{"compound": "wurtzite ZnO", "space_group": "P63mc", "system": "Ag on Zn's site next to a vacancy of Zn, charge 0, spin 1/2, about Cs symmetry, nucleus: Zn with 4 O at 1.94 to 2.01 Å, 2.01 Å from the atom with the most spin, mean of 2 alike", "method": "DD-PBE0 on HSE06 geometries", "CQ(⁶⁷Zn) [MHz]": 18.9, "atomic spin population (Voronoi partitioning) [electrons]": 0.004}